Computed values

Ga-Zn-O in the amorphous phase (Ga:Zn at. ratio 1:2), Zn atom (bonded to 4 O; 2.99 Å from the defect) at an O vacancy (charge +2; the missing O was bonded to 1 Ga and 2 Zn; nearest metals Zn at 2.4 Å, Ga at 2.4 Å, Zn at 3.0 Å, Zn at 3.2 Å and Zn at 3.5 Å) by r2SCAN meta-GGA (remark: such values missed their lab check; a learned potential made the glass) => ⁶⁷Zn NQCC (C_Q) 34.5 MHz, electric field gradient asymmetry parameter 0.85
Ga-Zn-O in the amorphous phase (Ga:Zn at. ratio 1:5), Zn atom (bonded to 4 O at 1.90 to 2.07 Å) (the lower in coupling of 2 such), undefected host, quenched structure no. 3 by HSE06 on r2SCAN geometries (remark: such values missed their lab check; a learned potential made the glass) => ⁶⁷Zn NQCC (C_Q) 22.4 MHz